compound & space group & system & method & result & experimental value \\
\hline
α-BeH2 & Ibam & - & DFT (LDA) & E_f -0.1 eV atom⁻¹ & BeH2 (phase not stated): formation enthalpy -4.6 kcal/mol (298.15 K) \\
Rb4Ge(P2S6)2 & C2/c, #15 & geometry: r2SCAN-rVV10 & DFT-HSE06 & computed smallest direct gap 3.20 eV & - \\
BaV2O6·H2O & P212121, #19 & - & DFT-PBE & cell parameter a 7.455 Å; lattice parameter b 9.080 Å; lattice parameter c 10.276 Å & - \\
V2CAs & P63/mmc, #194 & - & DFT-r2SCAN & energy of cohesion 5.56 eV atom⁻¹ & - \\